Computed values

Task: estimate the r2SCAN+rVV10 result for carbon (space group P63/mmc, no. 194) (graphite-type structure, (0001)[2-1-10] shear, all other stress components relaxed).
Answer: gap between the layers (at 10.5% shear strain) 3.351 Å, gap between the layers (at 10.9% shear strain) 3.352 Å, gap between the layers (at 11.4% shear strain) 3.353 Å, gap between the layers (at 12.2% shear strain) 3.355 Å, gap between the layers (at 14% shear strain) 3.358 Å and gap between the layers (at 17.5% shear strain) 3.362 Å

Task: estimate the r2SCAN+rVV10 result for molybdenum disulfide (space group P63/mmc, no. 194) (2H, tensile loading ∥ [2-1-10], uniaxial stress state) (remark: the structure may change to another form before the highest stress).
Answer: gap between the layers (at 20% tensile strain) 2.914 Å, gap between the layers (at 22.5% tensile strain) 2.903 Å and gap between the layers (at 25% tensile strain) 2.907 Å